| crystal | symmetry | functional | result |
|---|---|---|---|
| Sr2MgRhO6 | I4/m | r²SCAN shifted to the HSE06 gap | refractive index in the long-wavelength limit 2.96; electronic dielectric constant 8.76; refractive index at 589 nm 2.18; static electronic birefringence 0.053; optical birefringence at 589 nm 0.608; threshold energy for direct absorption of 1 per micrometer 1.34 eV |
| tetragonal FeRhSi$_{2}$Sr | I$\bar{4}$m2 | r2SCAN | n(Fe 3d) per atom summed over filled states 6.9; occupied Fe 3d band center relative to the Fermi level -2.28 eV; n(Rh 4d) per atom summed over filled states 8.5; occupied Rh 4d band center relative to the Fermi level -3.26 eV; n(Si 3p) per atom summed over filled states 3.1; occupied Si 3p band center relative to the Fermi level -3.16 eV |
| cubic Cu$_{3}$HoMn$_{4}$O$_{12}$ | Im$\bar{3}$ | r²SCAN+U | average Ho Bader charge 2.22 e; average Cu Bader charge 1.22 e; average Mn Bader charge 1.98 e; average O Bader charge -1.15 e |
| monoclinic H$_{2}$PRb | C2/c | r2SCAN | m*$_{h}$ (∥ [10$\bar{1}$]) 0.41 m₀; b-axis hole effective mass 1.9 m₀; m*$_{h}$ (∥ [101]) 2.2 m₀ |
| cubic BiMn$_{6}$O$_{12}$P | F$\bar{4}$3m | r²SCAN+U | n(P 3p) per atom summed over filled states 1.1; occupied P 3p band center relative to the Fermi level -7.56 eV; n(O 2p) per atom summed over filled states 5.1; occupied O 2p band center relative to the Fermi level -4.60 eV |
| cubic IrNbTiV | F$\bar{4}$3m | r2SCAN | mean Ti Bader volume 9.5 Å³; mean Nb Bader volume 16.0 Å³; mean V Bader volume 10.6 Å³; mean Ir Bader volume 23.6 Å³ |
| tetragonal MgPPd$_{5}$ | P4/mmm | r2SCAN | Im ε$_{inter}$ at ħω = 0.5 eV 18; Im ε$_{inter}$ at ħω = 0.75 eV 39; Im ε$_{inter}$ at ħω = 1 eV 35; Im ε$_{inter}$ at ħω = 1.25 eV 36; Im ε$_{inter}$ at ħω = 1.5 eV 28; Im ε$_{inter}$ at ħω = 2 eV 25 |
| AgAsSe | Pnma | r²SCAN+rVV10 | intensity reflection coefficient at 450 nm 37 %; intensity reflection coefficient at 550 nm 35 %; intensity reflection coefficient at 633 nm 33 %; intensity reflection coefficient at 650 nm 33 % |
| La2CuZnAs2O2 | P-4m2 | r2SCAN | n(La 5d) per atom summed over filled states 1.4; occupied La 5d band center relative to the Fermi level -3.73 eV; n(La 4f) per atom summed over filled states 0.2; occupied La 4f band center relative to the Fermi level -2.75 eV; n(Cu 3d) per atom summed over filled states 9.7; occupied Cu 3d band center relative to the Fermi level -2.69 eV |
| monoclinic C$_{2}$H$_{5}$F$_{6}$N$_{2}$Sb | P2$_{1}$/c | r²SCAN+rVV10 | energy above the ground-state hull 142 meV atom⁻¹; cohesive energy of the solid 4.08 eV per atom; ρ 2.87 g/cc; formation energy per atom including spin-orbit coupling -1.272 eV per atom |
| monoclinic Mg$_{2}$Rb$_{2}$S$_{3}$ | C2/m | r²SCAN+rVV10 | average volume per atom 27.2 A^3/atom |
| CsUBr6 | R-3m | r²SCAN+U | hole effective mass m$_{h}$* in the (001) plane 2.8 m₀; hole mass parallel to the c-axis 2.3 m₀ |
| rhombohedral La$_{8}$SSi$_{3}$Te$_{4}$ | R$\bar{3}$m | r²SCAN+rVV10 | unscreened free-carrier plasma energy ħω_p 2.89 eV; lowest principal unscreened plasma frequency 2.69 eV; lowest plasmon frequency 0.78 eV; transparency window width above the plasmon energy 0.00 eV; percentage of solar radiation absorbed by an opaque slab 66 %; fraction of daylight transmitted by a 10-nm-thick film 50 % |
| Ag3Zn2 | C2/c | r2SCAN | Im ε$_{inter}$ at ħω = 0.5 eV 63; Im ε$_{inter}$ at ħω = 0.75 eV 29; Im ε$_{inter}$ at ħω = 1 eV 18; Im ε$_{inter}$ at ħω = 1.25 eV 15; Im ε$_{inter}$ at ħω = 1.5 eV 11; Im ε$_{inter}$ at ħω = 2 eV 7.5 |
| trigonal P$_{2}$Sb$_{2}$TiZr$_{3}$ | P3m1 | r2SCAN | colour parameter L* 74; a* value 1; color parameter b* 0.00; metric chroma C*$_{ab}$ 1 |
| cubic N$_{3}$Np$_{2}$ | Ia$\bar{3}$ | r2SCAN | calculated band gap E$_{g}$ 0.00 eV |
| orthorhombic Fe$_{2}$FrSe$_{3}$ | Cmcm | r²SCAN+rVV10 | formation enthalpy -0.80 eV per atom |
| orthorhombic Br$_{4}$Na$_{2}$V | Cmmm | r²SCAN+U+rVV10 | m(V) 2.62 Bohr magnetons |
| monoclinic BeCl$_{2}$H$_{6}$N$_{2}$ | P2$_{1}$/c | r²SCAN+rVV10 | energy separation between the two highest valence bands 0.00 eV |
| cubic Cl$_{6}$Cs$_{2}$GeMn | Fm$\bar{3}$m | r²SCAN+U+rVV10 | n(Ge 4p) per atom summed over filled states 1.5; n(Cl 3p) per atom summed over filled states 5.6; band center ε_3p − E$_{VBM}$ of occupied Cl states -2.63 eV |
| tetragonal Ca$_{5}$PoSe$_{4}$ | I4/m | r²SCAN + spin-orbit coupling | spin splitting ΔE$_{VB}$ 0.00 meV; coefficient α of the SOC-induced valence-band spin splitting 0.00 eV Å; spin-splitting energy ΔE (CB) 0.00 meV; conduction-band spin-splitting coefficient α 0.00 eV Å |
| trigonal Ir$_{3}$Mg$_{2}$Sn | P$\bar{3}$m1 | r2SCAN | elastic stiffness constant C$_{11}$ 330 GPa; elastic stiffness constant C$_{12}$ 117 GPa; elastic stiffness constant C$_{13}$ 106 GPa; elastic stiffness constant C$_{33}$ 348 GPa; elastic stiffness constant C$_{44}$ 90.6 GPa; elastic stiffness constant C$_{14}$ -18.0 GPa |
| orthorhombic In$_{6}$Mg$_{5}$Zn | Immm | r2SCAN | n(Zn 3d) per atom summed over filled states 10; occupied Zn 3d band center relative to the Fermi level -7.57 eV; n(In 5s) per atom summed over filled states 1.4; occupied In 5s band center relative to the Fermi level -5.44 eV; n(In 5p) per atom summed over filled states 2.7; occupied In 5p band center relative to the Fermi level -3.15 eV |
| La4CoNi | P21/m | r2SCAN | n(Ni 3d) per atom summed over filled states 8.8; occupied Ni 3d band center relative to the Fermi level -2.21 eV |